Task: estimate the r²SCAN result for the (001) facet of AgPtTeO<sub>6</sub> (C2/c) (terminated by 3 O over PtTe and, on the other side, terminated by Ag over 3 O).
Answer: average surface energy of the two slab faces 0.61 J/m² and mean direction-averaged surface stress (tensile positive) -0.8 N/m

Q: What does r²SCAN give for a neutral O vacancy (V<sub>O</sub>) in pyrochlore La<sub>2</sub>Hf<sub>2</sub>O<sub>7</sub> (Fd-3m) (48f (0.42, 0.12, 0.12), under oxygen-rich growth conditions)?
A: The E<sub>f</sub> (unrelaxed) is 7.03 eV and the net magnetic moment change Δμ is 0.0 μ_B.

Q: What does PBE0 give for the O–O complex (O<sub>i</sub>–O<sub>i</sub>) in c-In<sub>2</sub>O<sub>3</sub>?
A: The E<sub>b</sub> for (O<sub>i</sub>–O<sub>i</sub>) (q = +2) formed from O<sub>i</sub> (q = +1) + O<sub>i</sub> (q = +1) (energy released on pairing) is -0.06 eV, the E<sub>b</sub> for (O<sub>i</sub>–O<sub>i</sub>) (q = +1) formed from O<sub>i</sub> (q = 0) + O<sub>i</sub> (q = +1) (energy released on pairing) is 0.27 eV, the E<sub>b</sub> for (O<sub>i</sub>–O<sub>i</sub>) (q = 0) formed from O<sub>i</sub> (q = 0) + O<sub>i</sub> (q = 0) (energy released on pairing) is 0.20 eV and the E<sub>b</sub> for (O<sub>i</sub>–O<sub>i</sub>) (q = -2) formed from O<sub>i</sub> (q = -2) + O<sub>i</sub> (q = 0) (energy released on pairing) is 0.33 eV.

Task: estimate the r2SCAN+U result for a neutral O vacancy (V<sub>O</sub>) in Fe<sub>10</sub>O<sub>11</sub> (P-1) (Wyckoff 2i, x = 0.44, y = 0.84, z = 0.1, oxygen-rich growth).
Answer: net magnetic moment change Δμ 0.0 μ_B

Q: What does r2SCAN with HSE06 band edges give for interstitial O in Ca2Zr3O8 (C2/m)?
A: The (2+/+) thermodynamic transition level above the valence band edge is 1.05 eV, the (2+/+) thermodynamic transition level below the conduction band edge is 4.34 eV, the (+/0) thermodynamic transition level above the valence band edge is 1.13 eV, the (+/0) thermodynamic transition level below the conduction band edge is 4.27 eV, the (0/-) thermodynamic transition level above the valence band edge is 2.82 eV and the (0/-) thermodynamic transition level below the conduction band edge is 2.58 eV.

Task: estimate the r2SCAN with HSE06 band edges result for interstitial O in Bi7Nb3O18 (P1) (remark: further charges may be stable).
Answer: (0/2-) thermodynamic transition level above the valence band edge 0.90 eV and (0/2-) thermodynamic transition level below the conduction band edge 2.36 eV

Q: What does r²SCAN give for the Ca–Ca complex (Ca<sub>Al</sub>–Ca<sub>Al</sub>) in α-Al<sub>2</sub>O<sub>3</sub> (R-3c)?
A: The lowest calculated energy vs. the NN pair (charge -2, separation 3.85 Å) is -0.07 eV.

Task: estimate the r2SCAN with HSE06 band edges result for an In antisite on the Ga site (In<sub>Ga</sub>) in CuAu-type In<sub>0.5</sub>Ga<sub>0.5</sub>P (at the allowed chemical potentials that minimize its formation energy).
Answer: formation energy at the VBM for charge state 0 -0.06 eV